Simulation summary

| Formula | Symmetry | Case | Functional | Remark | Result |
|---|---|---|---|---|---|
| Tm2O2(CN2) | P-3m1 | for T = 600 K | DFT-r2SCAN | - | heat-carrier mean free path (median) 12 nm; median group speed of heat-conducting phonon modes 2.6 km s⁻¹; τ_median of heat-conducting phonons 4.2 ps |
| Mg2ZnN2 | C2/m | holes | r2SCAN with spin–orbit coupling | The undoped crystal's own electrons and holes change the coefficient by 10 μV/K or more up to 10¹⁹ per cm³ at 900 K, and the second set's often at heavier doping and lower temperature too. Those values hang on the gap, and on giving electrons and holes the same relaxation time. r2SCAN usually makes a gap too narrow. HSE06 gives these bands a gap of 1.71 eV | Seebeck coefficient at 900 K and a carrier concentration of 1e+18 cm⁻³ 190 μV/K; Seebeck coefficient at 900 K and a carrier concentration of 1e+19 cm⁻³ 621 μV/K; Seebeck coefficient at 900 K and a carrier concentration of 1e+20 cm⁻³ 435 μV/K; Seebeck coefficient at 900 K and a carrier concentration of 1e+21 cm⁻³ 234 μV/K |